First-principles data

At the transition-state theory on rev-vdW-DF2//r²SCAN+rVV10 level, the reaction GeH3SiH3(g) → GeH3* + SiH3* (dissociative adsorption) at two neighbouring rebonded atoms at a step's foot (bare Si and bare Si) on otherwise hydrogen-terminated Si(001) 2x1 surface with rebonded SB-type steps (cell cross-section 4.73 nm² parallel to the surface) (remark: r2SCAN+rVV10 missed its lab check on barriers) shows a base-10 logarithm of the rate constant (s⁻¹) at 800 °C, with the adsorbed state as the initial state of 11.2 and a base-10 logarithm of the rate constant (s⁻¹) at 1000 °C, with the adsorbed state as the initial state of 11.3.